layered antiperovskite Li7O2Br3 (I4/mmm) was studied in PBEsol+D3(BJ), where its calculated lowest direct bandgap equals 4.763 eV.